* RbPdPSe4 in I4/mcm: r²SCAN+rVV10 mean Bader basin volume V_Bader of Rb 27.6 Å³, mean Bader basin volume V_Bader of Pd 25.0 Å³, mean Bader basin volume V_Bader of P 15.2 Å³, mean Bader basin volume V_Bader of Se 35.3 Å³
* LaBi2Cu2O4Se2 in I4/mmm: r²SCAN+rVV10 mean Bader basin volume V_Bader of La 17.4 Å³, mean Bader basin volume V_Bader of Bi 20.3 Å³, mean Bader basin volume V_Bader of Cu 13.1 Å³, mean Bader basin volume V_Bader of O 13.5 Å³, mean Bader basin volume V_Bader of Se 26.5 Å³
* rubidium cadmium gold sulfide (RbCdAuS2) in Pcca: r²SCAN+rVV10 mean Bader basin volume V_Bader of Rb 28.3 Å³, mean Bader basin volume V_Bader of Cd 18.0 Å³, mean Bader basin volume V_Bader of Au 27.1 Å³, mean Bader basin volume V_Bader of S 29.8 Å³
* Y3AsTe2 in Immm: r²SCAN+rVV10 mean Bader basin volume V_Bader of Y 16.7 Å³, mean Bader basin volume V_Bader of As 35.0 Å³, mean Bader basin volume V_Bader of Te 39.9 Å³
* intermetallic V2FeIr9 in P4/mmm: r²SCAN mean Bader basin volume V_Bader of V 8.3 Å³, mean Bader basin volume V_Bader of Fe 9.2 Å³, mean Bader basin volume V_Bader of Ir 15.6 Å³
* intermetallic SrPtBi in I41md: r²SCAN+rVV10 mean Bader basin volume V_Bader of Sr 19.9 Å³, mean Bader basin volume V_Bader of Pt 31.9 Å³, mean Bader basin volume V_Bader of Bi 32.6 Å³
* Sn2I3Cl in C2/m: r²SCAN+rVV10 mean Bader basin volume V_Bader of Sn 24.8 Å³, mean Bader basin volume V_Bader of I 45.9 Å³, mean Bader basin volume V_Bader of Cl 30.3 Å³
* mercury protactinium chloride (Hg3PaCl6) in C2/m: r²SCAN+rVV10 mean Bader basin volume V_Bader of Hg 32.1 Å³, mean Bader basin volume V_Bader of Pa 17.6 Å³, mean Bader basin volume V_Bader of Cl 33.0 Å³